| Crystal | Space group | Case | Method | Remark | Result |
|---|---|---|---|---|---|
| GaMgRh2 | Fm-3m | - | r²SCAN | - | density 8.97 g/cm³; energy above competing phases -16 meV/atom; cohesive energy 4.59 eV/atom; states at Fermi level 0.28 per eV per atom |
| ordered AgIn0.5Al0.5Te2 | I-4 | - | r2SCAN+rVV10 | - | formation energy -0.36 eV per atom |
| Os3ReSc2TaZr | Pmm2 | - | r²SCAN | - | volume 16.6 Å³ per atom |
| AlBeGeN3 | P21 | - | HSEsol | - | magnetic moment 0.00 μB per atom |
| AgNb6Te | Cmcm | - | r²SCAN | - | magnetic moment 0.00 μB per atom |
| RuTeTh (1 1 0) | F-43m | - | r²SCAN | - | ionization energy 3.35 eV |
| FeO14P4RuZn2 | P-1 | - | r2SCAN+rVV10 | - | volume 11.1 Å³ per atom |
| KMnO6WY | P21 | - | HSE06 | - | calculated band gap 3.52 eV |
| Sr2CuGaO3S | P4/nmm | - | r²SCAN | - | bulk modulus 104 GPa |
| BaCaMgO8Si2Sr | P3m1 | - | DD-RSH-CAM with spin-orbit coupling | - | calculated band gap 8.51 eV |
| LiSe4TmZr | P4122 | - | HSE06 | 4f levels left out | calculated least direct gap 1.78 eV |
| AsMo4Se23Ta8 (0 0 1) | Cm | slab: large | RPBE | - | adsorption energy of H by RPBE -0.42 eV |